Calculated properties

Ba₃Bi₂O₆ (#139), p-type carriers / r2SCAN+SOC (remark: The undoped crystal's own electrons and holes change the coefficient by 10 μV/K or more up to 10¹⁸ per cm³ at 600 K and up to 10¹⁹ at 900 K, and the second set's often at heavier doping and lower temperature too. Those values hang on the gap, and on giving electrons and holes the same relaxation time. r2SCAN usually makes a gap too narrow. HSE06 gives these bands a gap of 1.01 eV) / thermopower at 300 K for a doping level of 1e+18 cm⁻³: 441 μV/K / thermopower at 300 K for a doping level of 1e+19 cm⁻³: 243 μV/K / thermopower at 300 K for a doping level of 1e+20 cm⁻³: 63 μV/K
alpha-BaZr(PO₄)₂ / r²SCAN / wavenumber of the most intense infrared band: 948 cm^-1 / IIR of the strongest band: 3008 km/mol / total intensity of the IR-active modes: 11642 km/mol / ωLO,max: 1191 cm^-1
BaAg₂SnTeS₃ (#1), p-type carriers / r2SCAN+SOC (remark: The undoped crystal's own electrons and holes change the coefficient by 10 μV/K or more up to 10¹⁸ per cm³ at 900 K, and the second set's often at heavier doping and lower temperature too. Those values hang on the gap, and on giving electrons and holes the same relaxation time. r2SCAN usually makes a gap too narrow. HSE06 gives these bands a gap of 1.31 eV) / thermopower at 600 K for a doping level of 1e+18 cm⁻³: 498 μV/K / thermopower at 600 K for a doping level of 1e+19 cm⁻³: 302 μV/K / thermopower at 600 K for a doping level of 1e+20 cm⁻³: 129 μV/K
SrCoF₅ (#15) / r2SCAN+U / mean on-site interatomic force constant (IFC) for Sr: 134 N/m / mean on-site interatomic force constant (IFC) for Co: 364 N/m / mean on-site interatomic force constant (IFC) for F: 112 N/m